DFT results

When La5Os2O12 [C2/m] is calculated with HSE06, the calculated direct band gap is 1.27 eV, the mass density is 7.37 g/cm^3 and the energy relative to competing phases is 31 meV per atom.
We ran HSE06 on inverse spinel magnesium thioindate [Imma] and found that its calculated direct band gap is 1.98 eV and its calculated electronic band gap Eg with SOC included is 1.98 eV.
We ran r2SCAN on half-Heusler LiAlSi and found that its calculated direct band gap is 1.96 eV.
We ran HSE06+D3 on Cu2ZnSiTe4 [I-42m] and found that its calculated direct band gap is 1.30 eV, its calculated electronic band gap Eg with SOC included is 0.95 eV, its mass density is 5.95 g/cm^3 and its energy relative to competing phases is -7 meV per atom. Measurements on Cu2ZnSiTe4 (I-42m) find a band gap of 1.47 eV (tetragonal), a band gap of 1.47 eV (stannite, 300 K, direct) and a density of 5.77 g/cm³ (stannite, 300 K, X-ray).